Within r2SCAN with spin–orbit coupling, TiP-type HfAs (r2SCAN-relaxed structure) is found to have a ρ₀λ product along a (constant mean free path approximation) of 29.5 ×10⁻¹⁶ Ω m², a resistivity–mean free path product for transport along c, constant-λ approximation of 48.0 ×10⁻¹⁶ Ω m² and a resistivity times electron mean free path (same λ for all states, from the directional mean of the conductivity) of 33.9 ×10⁻¹⁶ Ω m².
Within RPBE, B19 MoRh in Pmma (remark: not checked against measurements; the lattice has imaginary phonons at 295 K in one or more functionals) is found to have a ρ₀λ product along a (constant mean free path approximation) of 6.77 ×10⁻¹⁶ Ω m², a resistivity–mean free path product for transport along b, constant-λ approximation of 5.42 ×10⁻¹⁶ Ω m², a resistivity–mean free path product for transport along c, constant-λ approximation of 7.81 ×10⁻¹⁶ Ω m² and a (ρ₀λ)_avg, average over transport directions, constant mean free path of 6.52 ×10⁻¹⁶ Ω m².
Within LAK, LiTi3S6 in P-3m1 (r2SCAN-relaxed structure) (remark: without dispersion, so weakly bound layers or chains may lie too far apart) is found to have a ρ₀λ product along a (constant mean free path approximation) of 20.8 ×10⁻¹⁶ Ω m², a resistivity–mean free path product for transport along c, constant-λ approximation of 1120 ×10⁻¹⁶ Ω m² and a resistivity times electron mean free path (same λ for all states, from the directional mean of the conductivity) of 30.9 ×10⁻¹⁶ Ω m².
Within HSE, YIr2Si2 in I4/mmm (r2SCAN structure) is found to have a ρ₀λ product along a (constant mean free path approximation) of 22.4 ×10⁻¹⁶ Ω m², a resistivity–mean free path product for transport along c, constant-λ approximation of 12.8 ×10⁻¹⁶ Ω m² and a resistivity times electron mean free path (same λ for all states, from the directional mean of the conductivity) of 17.9 ×10⁻¹⁶ Ω m².
NiTe in R-3m (r2SCAN-relaxed structure) was studied in r2SCAN with spin–orbit coupling (remark: without dispersion, so weakly bound layers or chains may lie too far apart), where its ρ₀λ product along a (constant mean free path approximation) equals 10.2 ×10⁻¹⁶ Ω m², its resistivity–mean free path product for transport along c, constant-λ approximation equals 16.8 ×10⁻¹⁶ Ω m² and its resistivity times electron mean free path (same λ for all states, from the directional mean of the conductivity) equals 11.7 ×10⁻¹⁶ Ω m².
Within LAK, YCuAs2 in P4/nmm (r2SCAN-relaxed structure) is found to have a ρ₀λ product along a (constant mean free path approximation) of 14.1 ×10⁻¹⁶ Ω m², a resistivity–mean free path product for transport along c, constant-λ approximation of 333 ×10⁻¹⁶ Ω m² and a resistivity times electron mean free path (same λ for all states, from the directional mean of the conductivity) of 20.7 ×10⁻¹⁶ Ω m².
HfPdGe in P2_1/m (structure optimized with r2SCAN, axes chosen so that c > a > b) was studied in LAK, where its resistivity times electron mean free path (same λ for all states, from the directional mean of the conductivity) equals 53.5 ×10⁻¹⁶ Ω m².
Within HSE, C15 ZrMo2 in Fd-3m (remark: not checked against measurements) is found to have a resistivity–mean free path product, constant-λ approximation of 12.9 ×10⁻¹⁶ Ω m².
Nb5B6 in Cmmm (r2SCAN structure, axes a < c < b) was studied in HSE, where its ρ₀λ product along a (constant mean free path approximation) equals 11.9 ×10⁻¹⁶ Ω m², its resistivity–mean free path product for transport along b, constant-λ approximation equals 12.9 ×10⁻¹⁶ Ω m², its resistivity–mean free path product for transport along c, constant-λ approximation equals 14.2 ×10⁻¹⁶ Ω m² and its resistivity times electron mean free path (same λ for all states, from the directional mean of the conductivity) equals 12.9 ×10⁻¹⁶ Ω m².
TiRh3 in Pm-3m (r2SCAN structure) was studied in LAK, where its resistivity–mean free path product, constant-λ approximation equals 7.26 ×10⁻¹⁶ Ω m².
ZrIr in Cmcm was studied in r2SCAN with spin–orbit coupling (remark: not checked against measurements), where its ρ₀λ product along a (constant mean free path approximation) equals 9.92 ×10⁻¹⁶ Ω m², its resistivity–mean free path product for transport along b, constant-λ approximation equals 53.9 ×10⁻¹⁶ Ω m², its resistivity–mean free path product for transport along c, constant-λ approximation equals 22.1 ×10⁻¹⁶ Ω m² and its (ρ₀λ)_avg, average over transport directions, constant mean free path equals 18.2 ×10⁻¹⁶ Ω m².
Within GGA-PBEsol, θ-CuAl2 in I4/mcm (remark: not checked against measurements) is found to have a ρ₀λ product along a (constant mean free path approximation) of 8.13 ×10⁻¹⁶ Ω m², a resistivity–mean free path product for transport along c, constant-λ approximation of 6.58 ×10⁻¹⁶ Ω m² and a (ρ₀λ)_avg, average over transport directions, constant mean free path of 7.54 ×10⁻¹⁶ Ω m².
Within r²SCAN, HfBi2 in Pnnm (r2SCAN structure, axes c < a < b) (remark: without dispersion, so weakly bound layers or chains may lie too far apart) is found to have a ρ₀λ product along a (constant mean free path approximation) of 127 ×10⁻¹⁶ Ω m², a resistivity–mean free path product for transport along b, constant-λ approximation of 56.4 ×10⁻¹⁶ Ω m², a resistivity–mean free path product for transport along c, constant-λ approximation of 61.6 ×10⁻¹⁶ Ω m² and a resistivity times electron mean free path (same λ for all states, from the directional mean of the conductivity) of 71.7 ×10⁻¹⁶ Ω m².
Within LAK, Li2AuGe in F-43m (r2SCAN-relaxed structure) is found to have a resistivity–mean free path product, constant-λ approximation of 11.0 ×10⁻¹⁶ Ω m².
Mg3Au in P6_3/mmc (r2SCAN-relaxed structure) was studied in HSE, where its ρ₀λ product along a (constant mean free path approximation) equals 12.9 ×10⁻¹⁶ Ω m², its resistivity–mean free path product for transport along c, constant-λ approximation equals 20.1 ×10⁻¹⁶ Ω m² and its resistivity times electron mean free path (same λ for all states, from the directional mean of the conductivity) equals 14.7 ×10⁻¹⁶ Ω m².
Within r2SCAN with spin–orbit coupling, Nb2B3 in Cmcm (relaxed using the r2SCAN functional, c the shortest axis and b the longest) is found to have a ρ₀λ product along a (constant mean free path approximation) of 10.8 ×10⁻¹⁶ Ω m², a resistivity–mean free path product for transport along b, constant-λ approximation of 14.6 ×10⁻¹⁶ Ω m², a resistivity–mean free path product for transport along c, constant-λ approximation of 8.63 ×10⁻¹⁶ Ω m² and a resistivity times electron mean free path (same λ for all states, from the directional mean of the conductivity) of 10.8 ×10⁻¹⁶ Ω m².
Within GGA-PBEsol, BaZn5 in Cmcm (r2SCAN-optimized geometry, lattice parameters a > b > c) is found to have a ρ₀λ product along a (constant mean free path approximation) of 24.3 ×10⁻¹⁶ Ω m², a resistivity–mean free path product for transport along b, constant-λ approximation of 20.2 ×10⁻¹⁶ Ω m², a resistivity–mean free path product for transport along c, constant-λ approximation of 15.2 ×10⁻¹⁶ Ω m² and a resistivity times electron mean free path (same λ for all states, from the directional mean of the conductivity) of 19.2 ×10⁻¹⁶ Ω m².
Within GGA-PBEsol, BaCd in Pm-3m (r2SCAN structure) is found to have a resistivity–mean free path product, constant-λ approximation of 16.2 ×10⁻¹⁶ Ω m².
CaAuGa in Pnma (structure optimized with r2SCAN, axes chosen so that c > a > b) was studied in r2SCAN with spin–orbit coupling, where its ρ₀λ product along a (constant mean free path approximation) equals 30.2 ×10⁻¹⁶ Ω m², its resistivity–mean free path product for transport along b, constant-λ approximation equals 16.4 ×10⁻¹⁶ Ω m², its resistivity–mean free path product for transport along c, constant-λ approximation equals 18.5 ×10⁻¹⁶ Ω m² and its resistivity times electron mean free path (same λ for all states, from the directional mean of the conductivity) equals 20.3 ×10⁻¹⁶ Ω m².
W2N in I4_1/amd was studied in r2SCAN with spin–orbit coupling (remark: not checked against measurements; the phonons aren't converged; the lattice has imaginary phonons at 295 K in one or more functionals), where its ρ₀λ product along a (constant mean free path approximation) equals 8.40 ×10⁻¹⁶ Ω m², its resistivity–mean free path product for transport along c, constant-λ approximation equals 11.3 ×10⁻¹⁶ Ω m² and its (ρ₀λ)_avg, average over transport directions, constant mean free path equals 9.18 ×10⁻¹⁶ Ω m².
Within GGA-PBEsol, YPtGe in Pnma (structure optimized with r2SCAN, axes chosen so that c > a > b) is found to have a ρ₀λ product along a (constant mean free path approximation) of 19.6 ×10⁻¹⁶ Ω m², a resistivity–mean free path product for transport along b, constant-λ approximation of 12.3 ×10⁻¹⁶ Ω m², a resistivity–mean free path product for transport along c, constant-λ approximation of 23.7 ×10⁻¹⁶ Ω m² and a resistivity times electron mean free path (same λ for all states, from the directional mean of the conductivity) of 17.2 ×10⁻¹⁶ Ω m².
beta-IrSn4 (r2SCAN-relaxed structure) was studied in LAK, where its ρ₀λ product along a (constant mean free path approximation) equals 20.6 ×10⁻¹⁶ Ω m², its resistivity–mean free path product for transport along c, constant-λ approximation equals 31.4 ×10⁻¹⁶ Ω m² and its resistivity times electron mean free path (same λ for all states, from the directional mean of the conductivity) equals 23.2 ×10⁻¹⁶ Ω m².
SrPdIn in Pnma (structure optimized with r2SCAN, axes chosen so that c > a > b) was studied in r²SCAN, where its ρ₀λ product along a (constant mean free path approximation) equals 24.5 ×10⁻¹⁶ Ω m², its resistivity–mean free path product for transport along b, constant-λ approximation equals 12.1 ×10⁻¹⁶ Ω m², its resistivity–mean free path product for transport along c, constant-λ approximation equals 32.4 ×10⁻¹⁶ Ω m² and its resistivity times electron mean free path (same λ for all states, from the directional mean of the conductivity) equals 19.4 ×10⁻¹⁶ Ω m².
RbAu5 in P6/mmm (r2SCAN-relaxed structure) was studied in LAK, where its ρ₀λ product along a (constant mean free path approximation) equals 24.0 ×10⁻¹⁶ Ω m², its resistivity–mean free path product for transport along c, constant-λ approximation equals 13.5 ×10⁻¹⁶ Ω m² and its resistivity times electron mean free path (same λ for all states, from the directional mean of the conductivity) equals 19.1 ×10⁻¹⁶ Ω m².